Calculated properties

r2SCAN+rVV10 gives the reaction Nb-O + NH3 → Nb-NH2 + H-O of one molecule with one Nb-O bond in vitreous Nb2O5 (at a single Nb–O bond (length 1.86 Å) picked for a low-lying product, the Nb attacked having 5 O bonded and the O leaving having 2 Nb, angled 110° to the bond, TS) (remark: a learned potential made the glass; other bonds change too; the attacked bond doesn't fully break) a Bader charge of the attacked Nb of 2.80 e, a Bader charge of the leaving O of -1.15 e, a Bader charge of the molecule's N of -1.38 e and a Bader charge of the transferred H of 0.54 e.